Calculated properties

r²SCAN+rVV10 predicts that C12H16CdK2N12O16 (C2/m) has an average K Bader charge of 0.91 e, an average Cd Bader charge of 1.37 e, an average C Bader charge of 1.97 e, an average O Bader charge of -1.26 e, an average N Bader charge of -1.34 e and an average H Bader charge of 0.58 e.
r²SCAN+rVV10 predicts that KSr2YBr8 (P2/m) has an average K Bader charge of 0.85 e, an average Sr Bader charge of 1.60 e, an average Y Bader charge of 2.12 e and an average Br Bader charge of -0.77 e.
r²SCAN+rVV10 gives La6PSe3S2 (C2/m) an average La Bader charge of 1.58 e, an average P Bader charge of -1.90 e, an average Se Bader charge of -1.46 e and an average S Bader charge of -1.60 e.
r2SCAN gives Bi12NbO20 (I23) an average Bi Bader charge of 1.84 e, an average Nb Bader charge of 2.63 e and an average O Bader charge of -1.23 e.
r2SCAN gives DyMoO4Cl (C2/m) an average Dy Bader charge of 2.27 e, an average Mo Bader charge of 2.77 e, an average O Bader charge of -1.08 e and an average Cl Bader charge of -0.74 e.
r2SCAN predicts that NbCuZnGa (Pmmm) has an average Nb Bader charge of 0.89 e, an average Cu Bader charge of -0.40 e, an average Zn Bader charge of -0.16 e and an average Ga Bader charge of -0.33 e.
r²SCAN+U gives Rb3Cr(OH)6 (R-3c) an average Rb Bader charge of 0.87 e, an average Cr Bader charge of 1.89 e, an average O Bader charge of -1.26 e and an average H Bader charge of 0.51 e.
r2SCAN predicts that Ti3Nb3Ge2 (R32) has an average Ti Bader charge of 0.99 e, an average Nb Bader charge of 0.00 e and an average Ge Bader charge of -1.49 e.
r²SCAN+rVV10 gives C8H10Br2CdN6O2 (P-1) an average Cd Bader charge of 1.14 e, an average C Bader charge of 0.90 e, an average O Bader charge of -1.27 e, an average N Bader charge of -1.33 e, an average H Bader charge of 0.34 e and an average Br Bader charge of -0.64 e.
r²SCAN+rVV10 gives CsAgBiBr6 (C2) an average Cs Bader charge of 0.87 e, an average Ag Bader charge of 0.69 e, an average Bi Bader charge of 1.53 e and an average Br Bader charge of -0.52 e.
r²SCAN+rVV10 predicts that SbSeF (P3m1) has an average Sb Bader charge of 1.45 e, an average Se Bader charge of -0.64 e and an average F Bader charge of -0.81 e.
r2SCAN predicts that Hf3TiN4 (Pm-3m) has an average Hf Bader charge of 2.09 e, an average Ti Bader charge of 1.68 e and an average N Bader charge of -1.99 e.
r2SCAN gives Rh6Be5As (Cmmm) an average Rh Bader charge of -1.34 e, an average Be Bader charge of 1.57 e and an average As Bader charge of 0.19 e.
r2SCAN gives Ti4Rh2Zn3 (C2/m) an average Ti Bader charge of 1.15 e, an average Rh Bader charge of -1.60 e and an average Zn Bader charge of -0.47 e.
r²SCAN+rVV10 gives C13H13ClO5 (C2) an average C Bader charge of 0.33 e, an average H Bader charge of 0.15 e, an average O Bader charge of -1.19 e and an average Cl Bader charge of -0.33 e.
r2SCAN predicts that Sr3Pd2Cu4 (C2/m) has an average Sr Bader charge of 1.37 e, an average Pd Bader charge of -1.05 e and an average Cu Bader charge of -0.50 e.
r²SCAN+U predicts that AgFe(CO3)2 (R-3) has an average Ag Bader charge of 0.79 e, an average Fe Bader charge of 2.02 e, an average C Bader charge of 2.39 e and an average O Bader charge of -1.26 e.
r²SCAN+rVV10 predicts that TlHgGaCl4 (C2/m) has an average Tl Bader charge of 0.78 e, an average Hg Bader charge of 0.06 e, an average Ga Bader charge of 1.64 e and an average Cl Bader charge of -0.62 e.
r²SCAN+rVV10 gives Tl3Tb2HoSe6 (C2/m) an average Tl Bader charge of 0.58 e, an average Tb Bader charge of 1.87 e, an average Ho Bader charge of 1.88 e and an average Se Bader charge of -1.22 e.
r2SCAN gives AgSn(SO4)2 (R-3) an average Ag Bader charge of 0.81 e, an average Sn Bader charge of 2.15 e, an average S Bader charge of 4.04 e and an average O Bader charge of -1.38 e.
r2SCAN predicts that Fe3Se4S2 (Pm) has an average Fe Bader charge of 0.69 e, an average Se Bader charge of -0.26 e and an average S Bader charge of -0.51 e.
r2SCAN predicts that V2W (Fd-3m) has an average V Bader charge of 0.29 e and an average W Bader charge of -0.58 e.
r²SCAN+rVV10 gives C9H13Cl2N3O4PtS (P-1) an average N Bader charge of -0.54 e, an average H Bader charge of 0.21 e, an average Pt Bader charge of 0.60 e, an average C Bader charge of 0.12 e, an average O Bader charge of -0.78 e and an average S Bader charge of 1.40 e.
r²SCAN+rVV10 gives Sr4CaTe5 (I4/mmm) an average Sr Bader charge of 1.48 e, an average Ca Bader charge of 1.51 e and an average Te Bader charge of -1.48 e.
r2SCAN predicts that YHf3Ir2 (Pmc21) has an average Y Bader charge of 1.57 e, an average Hf Bader charge of 1.44 e and an average Ir Bader charge of -2.95 e.
r²SCAN+rVV10 gives Cs2RbScCl6 (Fm-3m) an average Cs Bader charge of 0.90 e, an average Rb Bader charge of 0.84 e, an average Sc Bader charge of 2.02 e and an average Cl Bader charge of -0.78 e.
r2SCAN predicts that Ba2Si5N8 (Pmn21) has an average Ba Bader charge of 1.47 e, an average Si Bader charge of 3.17 e and an average N Bader charge of -2.35 e.
r2SCAN predicts that YMn8Fe4 (Cm) has an average Y Bader charge of 1.65 e, an average Mn Bader charge of 0.06 e and an average Fe Bader charge of -0.54 e.
r2SCAN predicts that HfVGe (P4/nmm) has an average Hf Bader charge of 1.30 e, an average V Bader charge of 0.55 e and an average Ge Bader charge of -1.85 e.
r2SCAN gives Li2EuGeSeS3 (Cm) an average Li Bader charge of 0.89 e, an average Eu Bader charge of 1.53 e, an average Ge Bader charge of 1.35 e, an average Se Bader charge of -1.09 e and an average S Bader charge of -1.19 e.
r2SCAN predicts that Lu2W3O12 (C2/c) has an average Lu Bader charge of 2.32 e, an average W Bader charge of 3.04 e and an average O Bader charge of -1.15 e.
r2SCAN predicts that Sr3Ag9In2 (Immm) has an average Sr Bader charge of 1.40 e, an average Ag Bader charge of -0.49 e and an average In Bader charge of 0.08 e.